First-principles data

r2SCAN meta-GGA predicts that a (100) slab of NbRhAu intermetallic in I4mm (8.4 Å thin film) has a work function φ of 4.35 eV.
DFT-LDA gives a (010) slab of FeCoSi (iron cobalt silicide) in Pnma (7.4 Å thin film) a work function φ of 5.18 eV.
HSE06 hybrid DFT predicts that a (10-10) slab of Cu<sub>7</sub>Zn<sub>2</sub> intermetallic in P-62m (18.0 Å thin film) has a work function φ of 4.54 eV.
HSE06 hybrid DFT predicts that a (110) film of HfTiCu (about 11 Å thick, with Pd for the outermost Cu) (remark: doubtful) has a work function φ of 4.14 eV.